Simulation summary

We ran scalar-relativistic PBE0 on the As + Cd system (two neutral atoms in free space) (lowest electronic state found, spin-unrestricted) (remark: unlike r2SCAN's) and found that its net number of unpaired electrons at 0.35 Å is 3. When the O + Ar system (two neutral atoms in free space) (lowest electronic state found, spin-unrestricted) is calculated with scalar-relativistic r2SCAN, the net number of unpaired electrons at 1.4 Å is 0.00, the net number of unpaired electrons at 1.5 Å is 0.00, the net number of unpaired electrons at 1.6 Å is 0.00, the net number of unpaired electrons at 1.8 Å is 0.00, the net number of unpaired electrons at 2 Å is 2 and the net number of unpaired electrons at 2.2 Å is 2. We ran scalar-relativistic PBE0 on an isolated pair of neutral H and Ta atoms (lowest electronic state found, spin-unrestricted) (remark: unlike r2SCAN's) and found that its net number of unpaired electrons at 0.4 Å is 4, its net number of unpaired electrons at 0.9 Å is 2, its net number of unpaired electrons at 1 Å is 2, its net number of unpaired electrons at 1.1 Å is 2 and its net number of unpaired electrons at 1.2 Å is 2. We ran scalar-relativistic MP2 on the Cs + Pb system (two neutral atoms in free space) (lowest electronic state found, spin-unrestricted) (remark: unlike r2SCAN's) and found that its net number of unpaired electrons at 0.9 Å is 3. We ran scalar-relativistic r2SCAN on an isolated pair of neutral Pd and Bi atoms (lowest electronic state found, spin-unrestricted) and found that its net number of unpaired electrons at 1 Å is 1, its net number of unpaired electrons at 1.1 Å is 1, its net number of unpaired electrons at 1.2 Å is 1, its net number of unpaired electrons at 1.3 Å is 3, its net number of unpaired electrons at 1.4 Å is 3 and its net number of unpaired electrons at 1.5 Å is 3. We ran scalar-relativistic r2SCAN on an isolated pair of neutral Tc and Tl atoms (lowest electronic state found, spin-unrestricted) and found that its net number of unpaired electrons at 0.9 Å is 0.00, its net number of unpaired electrons at 1 Å is 0.00, its net number of unpaired electrons at 1.1 Å is 2, its net number of unpaired electrons at 1.2 Å is 0.00, its net number of unpaired electrons at 1.3 Å is 0.00 and its net number of unpaired electrons at 1.4 Å is 0.00. When the Lu + Hf system (two neutral atoms in free space) (lowest electronic state found, spin-unrestricted) is calculated with scalar-relativistic r2SCAN, the net number of unpaired electrons at 0.5 Å is 1, the net number of unpaired electrons at 0.6 Å is 1, the net number of unpaired electrons at 0.7 Å is 1, the net number of unpaired electrons at 0.8 Å is 3, the net number of unpaired electrons at 0.9 Å is 1 and the net number of unpaired electrons at 1 Å is 1. When the He + Cu system (two neutral atoms in free space) (lowest electronic state found, spin-unrestricted) is calculated with scalar-relativistic r2SCAN, the net number of unpaired electrons at 0.6 Å is 1, the net number of unpaired electrons at 0.7 Å is 1, the net number of unpaired electrons at 0.8 Å is 1, the net number of unpaired electrons at 0.9 Å is 1, the net number of unpaired electrons at 1 Å is 1 and the net number of unpaired electrons at 1.1 Å is 1. We ran scalar-relativistic PBE0 on the Ta + Tl system (two neutral atoms in free space) (lowest electronic state found, spin-unrestricted) (remark: unlike r2SCAN's) and found that its net number of unpaired electrons at 2.4 Å is 4. When the F + Mn system (two neutral atoms in free space) (lowest electronic state found, spin-unrestricted) is calculated with scalar-relativistic CCSD(T) (remark: unlike r2SCAN's), the net number of unpaired electrons at 0.4 Å is 2, the net number of unpaired electrons at 0.6 Å is 0.00, the net number of unpaired electrons at 0.7 Å is 0.00 and the net number of unpaired electrons at 1 Å is 0.00. We ran scalar-relativistic r2SCAN on an isolated pair of neutral Ar and Sc atoms (lowest electronic state found, spin-unrestricted) and found that its net number of unpaired electrons at 0.6 Å is 3, its net number of unpaired electrons at 0.7 Å is 3, its net number of unpaired electrons at 0.8 Å is 5, its net number of unpaired electrons at 0.9 Å is 5, its net number of unpaired electrons at 1 Å is 5 and its net number of unpaired electrons at 1.1 Å is 3. We ran scalar-relativistic ωB97M-V on an isolated pair of neutral N and Ti atoms (lowest electronic state found, spin-unrestricted) (remark: unlike r2SCAN's) and found that its net number of unpaired electrons at 0.45 Å is 1 and its net number of unpaired electrons at 0.8 Å is 1. We ran scalar-relativistic r2SCAN on the Ti + Pd system (two neutral atoms in free space) (lowest electronic state found, spin-unrestricted) and found that its net number of unpaired electrons at 0.25 Å is 0.00, its net number of unpaired electrons at 0.3 Å is 0.00, its net number of unpaired electrons at 0.35 Å is 0.00, its net number of unpaired electrons at 0.4 Å is 0.00, its net number of unpaired electrons at 0.45 Å is 0.00 and its net number of unpaired electrons at 0.5 Å is 2. When the V + In system (two neutral atoms in free space) (lowest electronic state found, spin-unrestricted) is calculated with scalar-relativistic MP2 (remark: unlike r2SCAN's), the net number of unpaired electrons at 0.45 Å is 0.00, the net number of unpaired electrons at 1.1 Å is 2, the net number of unpaired electrons at 1.3 Å is 0.00, the net number of unpaired electrons at 1.4 Å is 0.00, the net number of unpaired electrons at 1.5 Å is 6 and the net number of unpaired electrons at 2.4 Å is 4. When the Ti + Au system (two neutral atoms in free space) (lowest electronic state found, spin-unrestricted) is calculated with scalar-relativistic Hartree-Fock (remark: unlike r2SCAN's), the net number of unpaired electrons at 0.35 Å is 1. When the V + Mn system (two neutral atoms in free space) (lowest electronic state found, spin-unrestricted) is calculated with scalar-relativistic MP2 (remark: unlike r2SCAN's), the net number of unpaired electrons at 0.5 Å is 0.00. We ran scalar-relativistic r2SCAN on the Mg + Ca system (two neutral atoms in free space) (lowest electronic state found, spin-unrestricted) and found that its net number of unpaired electrons at 0.45 Å is 2, its net number of unpaired electrons at 0.5 Å is 2, its net number of unpaired electrons at 0.6 Å is 2, its net number of unpaired electrons at 0.7 Å is 2, its net number of unpaired electrons at 1.1 Å is 2 and its net number of unpaired electrons at 1.2 Å is 2. We ran scalar-relativistic MP2 on an isolated pair of neutral Cl and Zr atoms (lowest electronic state found, spin-unrestricted) (remark: unlike r2SCAN's) and found that its net number of unpaired electrons at 0.35 Å is 3, its net number of unpaired electrons at 1 Å is 1 and its net number of unpaired electrons at 1.3 Å is 1. When an isolated pair of neutral Y and Nb atoms (lowest electronic state found, spin-unrestricted) is calculated with scalar-relativistic PBE0 (remark: unlike r2SCAN's), the net number of unpaired electrons at 0.3 Å is 2, the net number of unpaired electrons at 1.3 Å is 2, the net number of unpaired electrons at 1.4 Å is 2, the net number of unpaired electrons at 1.5 Å is 2, the net number of unpaired electrons at 1.6 Å is 2 and the net number of unpaired electrons at 1.8 Å is 2. We ran scalar-relativistic r2SCAN on the Be + Ga system (two neutral atoms in free space) (lowest electronic state found, spin-unrestricted) and found that its net number of unpaired electrons at 0.35 Å is 1, its net number of unpaired electrons at 0.4 Å is 1, its net number of unpaired electrons at 0.45 Å is 1, its net number of unpaired electrons at 0.5 Å is 1, its net number of unpaired electrons at 0.6 Å is 1 and its net number of unpaired electrons at 0.7 Å is 3. We ran scalar-relativistic LDA on the V + Sr system (two neutral atoms in free space) (lowest electronic state found, spin-unrestricted) (remark: unlike r2SCAN's) and found that its net number of unpaired electrons at 0.5 Å is 1 and its net number of unpaired electrons at 1.6 Å is 3. We ran scalar-relativistic r2SCAN on the Sn + I system (two neutral atoms in free space) (lowest electronic state found, spin-unrestricted) and found that its net number of unpaired electrons at 0.9 Å is 1, its net number of unpaired electrons at 1 Å is 1, its net number of unpaired electrons at 1.1 Å is 1, its net number of unpaired electrons at 1.2 Å is 1, its net number of unpaired electrons at 1.3 Å is 1 and its net number of unpaired electrons at 1.4 Å is 1. We ran scalar-relativistic Hartree-Fock on the Pd + I system (two neutral atoms in free space) (lowest electronic state found, spin-unrestricted) (remark: unlike r2SCAN's) and found that its net number of unpaired electrons at 0.35 Å is 3, its net number of unpaired electrons at 0.45 Å is 3 and its net number of unpaired electrons at 0.6 Å is 3. When the C + O system (two neutral atoms in free space) (lowest electronic state found, spin-unrestricted) is calculated with scalar-relativistic Hartree-Fock (remark: unlike r2SCAN's), the net number of unpaired electrons at 0.2 Å is 2 and the net number of unpaired electrons at 0.35 Å is 2.